## amorphous-phase Ga2O3, Ga atom (bonded to 4 O; 3.15 Å from the defect) at an O vacancy holding one H (charge -1; as H on metal; the missing O was bonded to 3 Ga; nearest metals Ga at 1.7 Å, Ga at 1.9 Å, Ga at 2.1 Å, Ga at 3.1 Å and Ga at 3.3 Å)
r2SCAN results
remark: such values missed their lab check; a learned potential made the glass; metals trap two of the electrons; includes a lasting rearrangement of the glass
gallium-71 quadrupolar coupling C_Q: 18.4 MHz
electric field gradient asymmetry parameter: 0.83

## a-GaZnO (Ga:Zn = 5:1), Ga atom (bonded to 4 O; 2.62 Å from the defect) (the higher in coupling of 2 such) at interstitial H (charge -1; as H on metal; nearest metals Zn at 1.7 Å, Ga at 1.7 Å, Ga at 2.6 Å, Ga at 2.6 Å and Ga at 3.3 Å)
LAK on r²SCAN geometries results
remark: such values missed their lab check; a learned potential made the glass; usually not the lowest form at this charge; the sign means little, as η is near 1
gallium-71 quadrupolar coupling C_Q: 12.5 MHz

## a-InGaO (In:Ga = 1:5), Ga atom (bonded to 5 O; 3.41 Å from the defect) at an O vacancy with one H 3.2 Å away (charge -1; as H on metal; the missing O was bonded to 3 Ga; the metals nearest to the vacant site are Ga at 1.6 Å, In at 1.8 Å, Ga at 2.1 Å, Ga at 3.1 Å and Ga at 3.4 Å)
LAK on r²SCAN geometries results
remark: such values missed their lab check; a learned potential made the glass; metals trap two of the electrons, and in HSE06 such forms are almost never as stable as charge +1
gallium-71 quadrupolar coupling C_Q: 12.5 MHz

## amorphous In-Ga-Zn oxide (In:Ga:Zn = 1:4:1), Ga atom (bonded to 5 O; 2.42 Å from the defect) at interstitial H (charge -1; as a hydroxyl; nearest metals Ga at 2.4 Å, Ga at 2.7 Å, In at 2.8 Å, In at 3.0 Å and Ga at 3.1 Å)
LAK on r²SCAN geometries results
remark: such values missed their lab check; a learned potential made the glass; metals trap two of the electrons, and in HSE06 such forms are almost never as stable as charge +1
gallium-71 quadrupolar coupling C_Q: 12.7 MHz

## amorphous Ga-Zn oxide (Ga:Zn = 2:1), Ga atom (neighbours O at 1.86, 1.90 and 1.90 Å; H at 1.55 Å; nearest metal Ga at 2.77 Å; 1.55 Å from the defect) at interstitial H (charge -1; as H on metal; nearest metals Ga at 1.5 Å, Zn at 2.4 Å, Ga at 2.5 Å, Ga at 2.9 Å and Ga at 3.3 Å)
HSE06 on r²SCAN geometries results
remark: such values missed their lab check; a learned potential made the glass; usually not the lowest form at this charge
gallium-71 quadrupolar coupling C_Q: -27.5 MHz
electric field gradient asymmetry parameter: 0.40

## amorphous In-Ga oxide (In:Ga = 1:2), Ga atom (with a share of the trapped electrons; neighbours O at 1.92, 1.94, 2.04 and 2.21 Å; nearest metal Ga at 2.64 Å; 1.66 Å from the defect) at an O vacancy (charge 0; the missing O was bonded to 1 In and 3 Ga; nearest metals Ga at 1.6 Å, Ga at 1.7 Å, Ga at 2.3 Å, In at 2.7 Å and Ga at 3.2 Å)
LAK on r²SCAN geometries results
remark: such values missed their lab check; a learned potential made the glass
gallium-71 quadrupolar coupling C_Q: -18.3 MHz
electric field gradient asymmetry parameter: 0.69

## non-crystalline In–Ga–Zn oxide with [In]:[Ga]:[Zn] = 2:3:1, Ga atom (bonded to 4 O at 1.82 to 1.90 Å), quenched structure 3, no defects
HSE06 on r²SCAN geometries results
remark: such values missed their lab check; a learned potential made the glass; the sign means little, as η is near 1
gallium-71 quadrupolar coupling C_Q: 13.2 MHz

## a-GaZnO (Ga:Zn = 1:1), Ga atom (bonded to 5 O; to 4 O without the defect; 3.38 Å from the defect) at an O vacancy with one H 2.2 Å away (charge -1; as H on metal; the missing O was bonded to 1 Ga and 3 Zn; the metals nearest to the vacant site are Zn at 1.5 Å, Zn at 1.9 Å, Zn at 2.1 Å, Ga at 2.3 Å and Ga at 3.4 Å)
HSE06 on r²SCAN geometries results
remark: such values missed their lab check; a learned potential made the glass; the structure isn't a minimum in HSE06; metals trap two of the electrons
gallium-71 quadrupolar coupling C_Q: -16.8 MHz